Computed values

1. gallium arsenide, arsenic antisite on the gallium site, charge +1, spin 1/2, about Td symmetry, nucleus: Ga with 4 As at 2.45 to 2.46 Å, 4.63 Å from the atom with the most spin, mean of 12 alike: PBEsol on HSE06 geometries Voronoi atomic spin population ρ 0.000 electrons
2. low quartz (silica), complex formed by an arsenic-for-silicon substitution and interstitial fluorine, charge -1, spin 1/2, about C1 symmetry, nucleus: Si with 4 O at 1.59 to 1.63 Å, 3.04 Å from the atom with the most spin: PBEsol on HSE06 geometries (remark: this charge is never the stable one) Voronoi atomic spin population ρ 0.003 electrons
3. m-hafnium oxide, carbon-for-oxygen substitution, charge -1, spin 1/2, on the O site with 4 Hf at a mean 2.20 Å, about C1 symmetry, nucleus: Hf with 6 O at 2.04 to 2.27 Å and 1 C at 2.27 Å, 2.27 Å from the atom with the most spin: HSE06 (remark: this charge is never the stable one) Voronoi atomic spin population ρ 0.093 electrons, s-projected spin magnetization within the atom's PAW sphere 0.004 electrons, PAW-sphere p spin population of the atom 0.010 electrons, Nd↑ − Nd↓ in the atom's PAW sphere 0.074 electrons
4. HfSiO4 [I41/amd], vacancy of O, charge -3, spin 1/2, about Cs symmetry, nucleus: Si with 3 O at 1.77 to 1.78 Å and 1 Hf at 2.53 Å, 2.53 Å from the atom with the most spin: r2SCAN on HSE06 geometries (remark: the state is in doubt) Voronoi atomic spin population ρ 0.225 electrons
5. silicon, complex formed by a substitutional antimony dopant and a substitutional zinc dopant, charge 0, spin 1/2, about Cs symmetry, nucleus: Si with 4 Si at 2.36 to 2.37 Å, 3.81 Å from the atom with the most spin, mean of 2 alike: r2SCAN on HSE06 geometries (remark: probably depends on the cell's size) Voronoi atomic spin population ρ 0.027 electrons
6. 3C-silicon carbide [No. 216], interstitial carbon, 3C polytype, charge +1, spin 1/2, about D2 symmetry, nucleus: C with 4 Si at 1.84 to 1.90 Å, 2.79 Å from the atom with the most spin, mean of 4 alike: r2SCAN on HSE06 geometries Voronoi atomic spin population ρ 0.034 electrons
7. ordered Hf0.5Zr0.5O2 [No. 7], oxygen divacancy, polar orthorhombic phase, Hf and Zr in alternate (001) planes, charge -1, spin 1/2, on the O site with 2 Hf and 2 Zr at a mean 2.19 Å and the O site with 2 Hf and 2 Zr at a mean 2.19 Å, about C1 symmetry, nucleus: Hf with 5 O at 2.03 to 2.21 Å, 3.31 Å from the atom with the most spin: PBEsol on HSE06 geometries (remark: this charge is never the stable one) Voronoi atomic spin population ρ 0.075 electrons
8. sinoite (disilicon dinitride oxide), complex formed by an oxygen antisite on the nitrogen site and a silicon vacancy, charge 0, spin 1/2, about C1 symmetry, nucleus: Si with 1 O at 1.62 Å and 3 N at 1.70 to 1.89 Å, 3.08 Å from the atom with the most spin: HSE06 Voronoi atomic spin population ρ 0.018 electrons, s-projected spin magnetization within the atom's PAW sphere 0.003 electrons, PAW-sphere p spin population of the atom 0.005 electrons, Nd↑ − Nd↓ in the atom's PAW sphere 0.003 electrons